| Crystal | Case | Functional | Remark | Result |
|---|---|---|---|---|
| clean Si(100)-p(2×2) surface with asymmetric dimers | surface Si atom (bonded to 3 Si, and to C of the adsorbate; 0.3 Å below the adsorbate-free surface's top heavy atom; one of 4 alike) beside intact adsorbed benzene, coverage 0.85 × 10¹⁴ cm⁻² | r2SCAN ΔSCF on r2SCAN+rVV10 geometries | - | Si 2p3/2 binding energy (referenced to the vacuum level of the adsorbate-free surface, calibrated to one measured line) 104.24 eV; silicon 2p3/2 core-electron binding energy shift (ΔCEBE) from the same level in the substrate -0.01 eV; initial-state contribution to the Si 2p3/2 core-level shift relative to the substrate peak -0.12 eV; final-state relaxation term in BE(Si 2p3/2) − BE(substrate Si 2p3/2) 0.11 eV |
| non-crystalline SiO2 carrying 4.1 fluorine atoms per nm² of surface | surface Si atom (bonded to F and 2 O, and to C of the adsorbate; 1.2 Å below the adsorbate-free surface's top heavy atom) beside reacted AlMe2Cl (split into CH3AlCl (on O) and CH3 (on Si)), coverage 0.69 × 10¹⁴ cm⁻² | PBEsol ΔSCF on r2SCAN+rVV10 geometries | its lab check passed, but had no case like this; one small patch, and a learned potential made the glass; the surface is metastable, as it has a lower form; other products may be lower | Si 2p3/2 binding energy (referenced to the vacuum level of the adsorbate-free surface, calibrated to one measured line) 108.81 eV; silicon 2p3/2 core-electron binding energy shift (ΔCEBE) from the same level in the substrate -0.44 eV |
| bare NiSi(010), in the setting Pnma, whose b is the shortest axis | surface Si atom (bonded to 4 Ni and Si, and to Cl of the adsorbate; 0.1 Å above the adsorbate-free surface's top heavy atom) beside reacted SiH2Cl2 (split into ClH2Si (on Ni and Si) and Cl (on Si)), coverage 0.89 per nm² | PBEsol ΔSCF on r2SCAN+rVV10 geometries | its lab check passed, but had no case like this; the thin slab distorts; the surface is metastable, as it has a lower form; other products may be lower | EB(Si 2p3/2) (EF = 0, calibrated to one experimental line) 100.03 eV; silicon 2p3/2 core-electron binding energy shift (ΔCEBE) from the same level in the substrate 0.26 eV |
| CoSi2(111) (bare, Si-Co-Si termination) | surface Si atom (bonded to 3 Co and 3 Si, and to In of the adsorbate; level with the adsorbate-free surface's top heavy atom) beside intact adsorbed InCl3, coverage 0.91 × 10¹⁴ cm⁻² | PBEsol ΔSCF on r2SCAN+rVV10 geometries | its lab check passed, but had no case like this; at best metastable, as a reacted form is lower | EB(Si 2p3/2) (EF = 0, calibrated to one experimental line) 99.03 eV; silicon 2p3/2 core-electron binding energy shift (ΔCEBE) from the same level in the substrate -0.55 eV |